Computed values

According to GGA-PBE, δ-Ni2Al3 (P-3m1) has a density of states within about 0.4 eV of the Fermi level of 0.291 states/eV per atom.
At the PET-OMat-S (machine-learned potential) level, Co$_2$AlFe (P4/mmm, no. 123) shows a bulk modulus of 182 GPa.
At the GGA-PBE level, IrRhNiAl3 (P4mm) shows a lattice constant a of 2.976 Å, a lattice constant c of 8.908 Å, a density of 9.150 g/cm³, a mean distance to the nearest neighbour of 2.561 Å and a mean distance from Ir to its 14 nearest neighbours of 2.770 Å.
At the GGA-PBEsol level, HfTi$_2$N$_3$ (P$\bar{3}$m1, no. 164) (remark: without LO-TO splitting) shows a highest zone-center phonon of 577 cm-1.
According to r²SCAN, substitutional N on the O site (N$_\text{O}$) (site 3 of 6) in MgZn$_2$O$_3$ (P3m1, no. 156) (16.7% N substitution) has a calculated gap between filled and empty levels of 0.000 eV.
At the DFT-LDA level, a sheet of Sn2AsBr (Pmn21) (1 layer) shows a calculated band gap of 0.58 eV.
At the GGA-PBEsol level, the (110) surface of TaP (I41md) (4.7 Å film) shows a surface energy of 2.33 J/m2.
At the GGA-PBEsol level, Mg$_5$Zn$_3$ (Amm2, no. 38) shows a volume of 18.4 Å³/atom.
At the WC level, substitutional As on the S site (As$_\text{S}$) in NaLuS$_2$ (R$\bar{3}$m, no. 166) (1 of 14 replaced) (remark: doubtful: it includes the strain energy of another functional's geometry) shows a substitution energy of 3.54 eV.
At the GGA-PBEsol level, a neutral La vacancy in LaZn3Si2 (P6/mmm) (36-atom cell, from the pure elements) shows a formation energy of 3.53 eV.
According to HSE03, the α-cristobalite-like CO$_2$ (100) surface (10.2 Å slab) has a calculated smallest direct gap of 6.990 eV.
According to GGA-PBE, Pb$_4$SnS$_4$Se (I4mm, no. 107) has a volume of 27.5 Å³/atom.
According to r²SCAN, ZrTi$_3$N$_4$ (C2/m, no. 12) (remark: doubtful: it includes the strain energy of another functional's geometry) has a formation energy of -1.92 eV/atom.
According to RPBE, the CoCu (10$\bar{1}$0) surface (P$\bar{3}$m1, no. 164) (4.4 Å slab) (remark: doubtful: it includes the strain energy of another functional's geometry) has a surface energy of 1.92 J/m2.
At the GGA-PBEsol level, CdZn4S4Te (R3m) (remark: doubtful: it includes the strain energy of another functional's geometry) shows a formation energy of -0.57 eV/atom.
At the GGA-PBE level, the (010) surface of Zr3TiN2 (Amm2) (7.7 Å film) shows a mean distance to the nearest neighbour of 2.171 Å, a distance between the film's outermost nuclei of 6.615 Å and a shortest distance between two atoms of 2.106 Å.
According to GGA-PBEsol, the (0001) surface of Al2S3 (R-3c) (8.2 Å film) has an electron affinity of 4.66 eV.
At the GGA-PBEsol level, the hexagonal ZnTe (10$\bar{1}$0) surface (P6$_3$mc, no. 186) (7.4 Å slab) shows an electron affinity of 3.43 eV. In the lab, ZnTe (zincblende, F-43m) shows an electron affinity of 3.53 eV (300 K).
According to PET-OMat-S+D3(BJ) (machine-learned potential), a sheet of Janus SnSSe (P3m1) (2 layers) has a cleavage energy of 0.35 J/m2.
At the PET-OMAD-S+D3(BJ) (machine-learned potential) level, WMoSe$_4$ (Pmma, no. 51) shows a formation energy of -0.64 eV/atom.
At the r2SCAN+D3(BJ) level, a two-dimensional (2D) nanosheet of SnO$_2$ (P6$_3$mc, no. 186) (3L) shows a mean distance to the nearest neighbour of 2.094 Å, a height between the outermost atoms of 10.80 Å and a mean spacing of the layers of 4.413 Å.
At the r²SCAN level, a neutral Cr vacancy in Cr (Im-3m) (32-atom cell) shows a density of states within about 0.4 eV of the Fermi level of 0.691 states/eV per atom.
At the GGA-PBEsol level, MgZnF4 (I41md) shows a shear modulus (Hill average) of 42.39 GPa, a Young's modulus (Hill average) of 112.0 GPa, a highest zone-centre vibration of the computed cell of 506.7 cm⁻¹, an energy of mixing from MgF2 and ZnF2 in the P42/mnm structure of 1.380 meV/atom, a Poisson's ratio (Hill average) of 0.321 and a longitudinal speed of sound in a polycrystal of 6.293 km/s.
At the HSE06@PBE level, the (010) surface of monoclinic HfO2 (P21/c) (7.7 Å film) shows a calculated band gap of 3.35 eV. Measurements on bulk HfO2 (monoclinic, P21/c) find a band gap of 5.8 eV.
At the GGA-PBEsol level, substitutional In on the Sn site (In$_\text{Sn}$) in KRbSn$_2$O$_3$ (R$\bar{3}$m, no. 166) (1 of 8 replaced) shows a lattice constant a of 6.075 Å, a lattice constant c of 14.64 Å, a mean distance from the doped site to its 3 nearest neighbours of 2.100 Å and a change in volume per atom of 0.859 %.
According to AM05, the (100) surface of SnSi3 (C2/m) (6.6 Å film, hydrogen-capped) has a calculated band gap of 1.17 eV.
At the rev-vdW-DF2 level, a neutral W-site vacancy (V$_\text{W}$) in WMoTe$_4$ (P$\bar{6}$m2, no. 187) (24-atom supercell, referenced to the pure elements) (remark: doubtful) shows a formation energy of 2.30 eV.
According to DFT-LDA, Ca$_4$Bi$_2$O (I4/mmm, no. 139) has a volume of 24.9 Å³/atom.
At the r2SCAN+D3(BJ) level, substitutional Cl on the S site (Cl$_\text{S}$) (next to 2 Pt and 1 Sn) in SnPtS$_4$ (C2/m, no. 12) (1 of 24 replaced) shows a lattice constant a of 12.85 Å, a lattice constant b of 3.609 Å, a lattice constant c of 6.233 Å, a mean distance from the doped site to its 3 nearest neighbours of 2.641 Å and a change in volume per atom of 0.026 %.
According to GGA-PBE, substitutional Pb on the Al site (Pb$_\text{Al}$) in ZrTaAlC (P$\bar{3}$m1, no. 164) (25% Pb substitution) has a density of states within about 0.4 eV of the Fermi level of 0.397 states/eV per atom.
At the PBE+D3 level, substitutional Ge on the N site (Ge$_\text{N}$) in InN (1 of 18 replaced) (remark: doubtful: it includes the strain energy of another functional's geometry) shows a substitution energy of 2.78 eV.
According to r²SCAN, substitutional N on the O site (N$_\text{O}$) in ThHf$_2$O$_6$ (P$\bar{3}$1m, no. 162) (2.78% N substitution) has a net spin moment of the cell of 1 μB and a largest spin moment on one atom of 0.657 μB.